{"compound": "L21 YAg2In(100) surface", "system": "YIn-terminated, with 2 Ag beneath", "method": "r2SCAN", "work function φ [eV]": 3.5}